Calculated properties

hybrid DFT (HSE06) predicts that In substituting for Ge in LaIr2SnGe [P4/nmm] (1 in 8) has a substitution energy of 0.98 eV.
r²SCAN+D3(BJ) gives a Cu_Ti center in monoclinic ordered Zr0.5Ti0.5Te2 [P2/m] (1 in every 4 substituted) a substitution energy of 3.48 eV.
hybrid DFT (HSE06) predicts that Ni substituting for Ti in rutile TiO2 [P42/mnm] (1 in 16) (remark: doubtful: it includes the strain energy of another functional's geometry) has a substitution energy of 8.46 eV.
hybrid DFT (HSE06) predicts that an O_C center in trigonal ZrHfC [P3m1] (1 in every 9 substituted) has a substitution energy of -3.13 eV.
hybrid DFT (HSE06) predicts that a Mo_Al center in AlZr3C2 MAX phase (1 in every 6 substituted) (remark: doubtful: it includes the strain energy of another functional's geometry) has a substitution energy of 2.56 eV.
DFT (PBEsol) gives a Cu_Au center in tetragonal Au2Zr [I4/mmm] (1 in every 18 substituted) a substitution energy of 0.82 eV.
hybrid DFT (HSE06) predicts that a P_S center in triclinic MoK2O3S [P-1] (1 in every 4 substituted) has a substitution energy of 2.90 eV.
DFT (r2SCAN) predicts that a Se_Te center in monoclinic Nb5Te [C2/m] (1 in every 4 substituted) has a substitution energy of -0.21 eV.
DFT (PBEsol) gives an Ag_Pd center (site 2 of 3) in hexagonal Pd5Pt [P-6m2] (1 in every 45 substituted) a substitution energy of -0.02 eV.
r²SCAN+D3(BJ)+SOC predicts that a Se_Cl center in orthorhombic Ba3SiCl2 [Immm] (1 in every 10 substituted) (remark: doubtful: it includes the strain energy of another functional's geometry) has a substitution energy of 0.31 eV.
DFT (PBEsol) predicts that Hf substituting for Mo (site 1 of 2) in MoN [P63/mmc] (1 in 36) (remark: doubtful) has a substitution energy of -2.13 eV.
SevenNet-l3i5 (machine-learned potential) predicts that Se substituting for S (next to 4 Cd) in Cd4ZnS4Te [I-4m2] (1 in 12) has a substitution energy of 0.05 eV.
DFT (r2SCAN) gives a Te_As center in monoclinic InAsS [P21/m] (1 in every 8 substituted) a substitution energy of 0.35 eV.
DFT (PBEsol) predicts that an In_Si center (4-fold site) in orthorhombic Cu4AuLa2Si3 [C222] (1 in every 9 substituted) has a substitution energy of 0.22 eV.
DFT (r2SCAN) predicts that Y substituting for Nb in A15 Nb3Al [Pm-3n] (1 in 24) has a substitution energy of 1.08 eV.
r²SCAN+D4 predicts that a N_O center (next to 2 Cd, 2 Mg and 2 Zn) in orthorhombic Zn2CdMgO4 [Cmmm] (1 in every 16 substituted) has a substitution energy of 5.12 eV.